First-principles data

Compound	Space group	System	Theory	Remark	Smallest-magnitude principal value of the ¹⁷⁷Hf hyperfine tensor [MHz]	¹⁷⁷Hf HFC principal value Aii (second largest in magnitude) [MHz]	¹⁷⁷Hf A-tensor eigenvalue of largest magnitude [MHz]
monoclinic HfO2	P21/c	interstitial Ni, charge +1, spin 1/2, about Ci symmetry, nucleus: Hf with 7 O at 2.05 to 2.22 Å, 2.93 Å from the atom with the most spin, mean of 2 alike	hybrid DFT (HSE06)	hardly checked against measurements for such a metal; the isotropic part lacks core polarization	-1.60	-1.63	-1.76